Calculated properties

Y4Ag3Ga [No. 166] / r2SCAN / resistivity times mean free path along worst axis 16.0 ×10⁻¹⁶ Ω m²
PtAs2 [No. 58] / r2SCAN / resistivity times mean free path along worst axis 73.5 ×10⁻¹⁶ Ω m²
Ni2RhCu [No. 8] / r2SCAN / resistivity times mean free path along worst axis 13.6 ×10⁻¹⁶ Ω m² / spin polarisation of current 27 %
SrIrGa3Al [Pmma] / r2SCAN / resistivity times mean free path along worst axis 31.1 ×10⁻¹⁶ Ω m²
FePd2 [No. 71] / r2SCAN / resistivity times mean free path along worst axis 14.2 ×10⁻¹⁶ Ω m² / spin polarisation of current 46 %
Ca7Sn2GeN2 [Cmmm] / r2SCAN / resistivity times mean free path along worst axis 544 ×10⁻¹⁶ Ω m²
La3Zn4Si4 [No. 71] / r2SCAN / resistivity times mean free path along worst axis 34.2 ×10⁻¹⁶ Ω m²
Hf3PdAl3Ge2 [No. 189] / r2SCAN / resistivity times mean free path along worst axis 37.8 ×10⁻¹⁶ Ω m²
Sc4Pd3 [No. 166] / r2SCAN / resistivity times mean free path along worst axis 15.2 ×10⁻¹⁶ Ω m²
CrCoNi3 [No. 11] / r2SCAN / resistivity times mean free path along worst axis 17.8 ×10⁻¹⁶ Ω m² / spin polarisation of current 41 %
ZrPtZn [Pnma] / r2SCAN / resistivity times mean free path along worst axis 24.8 ×10⁻¹⁶ Ω m²
Pd3Zn2Si [No. 65] / r2SCAN / resistivity times mean free path along worst axis 10.5 ×10⁻¹⁶ Ω m²
Ta4CoCu [P4/mcc] / r2SCAN / resistivity times mean free path along worst axis 14.5 ×10⁻¹⁶ Ω m²
La2AgGa2 [No. 12] / r2SCAN / resistivity times mean free path along worst axis 39.7 ×10⁻¹⁶ Ω m²
ZrCoGa [No. 189] / r2SCAN / resistivity times mean free path along worst axis 78.8 ×10⁻¹⁶ Ω m²
BaCaAu2In [No. 119] / r2SCAN / resistivity times mean free path along worst axis 26.5 ×10⁻¹⁶ Ω m²
TiCo6Al5 [No. 65] / r2SCAN / resistivity times mean free path along worst axis 46.5 ×10⁻¹⁶ Ω m²
Zr3Fe5P4 [No. 6] / r2SCAN / resistivity times mean free path along worst axis 141 ×10⁻¹⁶ Ω m²
Ho5Ni2Sb [No. 140] / r2SCAN / resistivity times mean free path along worst axis 27.9 ×10⁻¹⁶ Ω m²
LaZn2Sn2 [No. 63] / r2SCAN / resistivity times mean free path along worst axis 62.5 ×10⁻¹⁶ Ω m²
BaRh2In2 [No. 139] / r2SCAN / resistivity times mean free path along worst axis 52.6 ×10⁻¹⁶ Ω m²
VPdPt [No. 63] / r2SCAN / resistivity times mean free path along worst axis 24.6 ×10⁻¹⁶ Ω m²
BaAgAuBi2 [No. 11] / r2SCAN+rVV10 / resistivity times mean free path along worst axis 55.5 ×10⁻¹⁶ Ω m²
Mn2FeAl [No. 47] / r2SCAN / resistivity times mean free path along worst axis 65.5 ×10⁻¹⁶ Ω m²
Fe2Ni7 [P-31m] / r2SCAN / resistivity times mean free path along worst axis 10.3 ×10⁻¹⁶ Ω m² / spin polarisation of current 76 %
Ca3Ag2Al4 [No. 12] / r2SCAN / resistivity times mean free path along worst axis 33.5 ×10⁻¹⁶ Ω m²
VPt9Zn2 [No. 123] / r2SCAN / resistivity times mean free path along worst axis 18.1 ×10⁻¹⁶ Ω m²
Mg2RhAg2 [No. 65] / r2SCAN / resistivity times mean free path along worst axis 14.5 ×10⁻¹⁶ Ω m²
HfCuAl [No. 44] / r2SCAN / resistivity times mean free path along worst axis 22.3 ×10⁻¹⁶ Ω m²
CaY2Pt3 [No. 123] / r2SCAN / resistivity times mean free path along worst axis 11.7 ×10⁻¹⁶ Ω m²
MgPd4PtSb [No. 123] / r2SCAN / resistivity times mean free path along worst axis 20.7 ×10⁻¹⁶ Ω m²
Ce2WN4 [No. 139] / r2SCAN / resistivity times mean free path along worst axis 52.3 ×10⁻¹⁶ Ω m²